First-principles data

Task: estimate the r2SCAN+rVV10 result for CaAu2BiSb [P21/m].
Answer: reflectance (450 nm) 53 %, reflectance (550 nm) 55 %, reflectance (633 nm) 54 % and reflectance (650 nm) 54 %

Q: What does r²SCAN give for Zr3Ti3SiAs2 [P-62m]?
A: The reflectance (450 nm) is 36 %, the reflectance (550 nm) is 59 %, the reflectance (633 nm) is 64 % and the reflectance (650 nm) is 65 %.

Task: estimate the r²SCAN result for TiTaB4 [Immm].
Answer: reflectance (450 nm) 45 %, reflectance (550 nm) 54 %, reflectance (633 nm) 60 % and reflectance (650 nm) 60 %

Q: What does r²SCAN give for Hf2FePd [P4/mmm]?
A: The reflectance (450 nm) is 48 %, the reflectance (550 nm) is 46 %, the reflectance (633 nm) is 50 % and the reflectance (650 nm) is 51 %.

Task: estimate the r²SCAN result for NiPt2 [Cmcm].
Answer: reflectance (450 nm) 66 %, reflectance (550 nm) 72 %, reflectance (633 nm) 74 % and reflectance (650 nm) 74 %

Task: estimate the r²SCAN result for Ba2ScPt7As3 [I-4m2].
Answer: reflectance (450 nm) 45 %, reflectance (550 nm) 45 %, reflectance (633 nm) 53 % and reflectance (650 nm) 54 %

Task: estimate the r²SCAN result for SrNiIrP2 [I-4m2].
Answer: reflectance (450 nm) 32 %, reflectance (550 nm) 34 %, reflectance (633 nm) 49 % and reflectance (650 nm) 51 %

Task: estimate the r²SCAN result for Sr2AuIn [P4/mmm].
Answer: reflectance (450 nm) 48 %, reflectance (550 nm) 49 %, reflectance (633 nm) 58 % and reflectance (650 nm) 61 %

Task: estimate the r²SCAN result for TiPt8Cu2 [C2/m].
Answer: reflectance (450 nm) 64 %, reflectance (550 nm) 70 %, reflectance (633 nm) 69 % and reflectance (650 nm) 69 %

Q: What does r²SCAN give for Pd15PtBi4 [P4/mmm]?
A: The reflectance (450 nm) is 64 %, the reflectance (550 nm) is 66 %, the reflectance (633 nm) is 66 % and the reflectance (650 nm) is 65 %.

Task: estimate the r²SCAN result for Ba2Ag4Zn3Ga [P-4m2].
Answer: reflectance (450 nm) 72 %, reflectance (550 nm) 76 %, reflectance (633 nm) 70 % and reflectance (650 nm) 69 %

Task: estimate the r²SCAN result for Sc3Zr2TaN6 [C2/m].
Answer: reflectance (450 nm) 12 %, reflectance (550 nm) 77 %, reflectance (633 nm) 85 % and reflectance (650 nm) 86 %